DFT results

Compound; Symmetry; Functional; Calculated density [g/cc]; E_compound − E_competing phases [meV atom⁻¹]; Atomization energy per atom [eV per atom]
Cs4ZnGa2SnTe8; Cc; DFT-r2SCAN; 4.72; -2; 2.82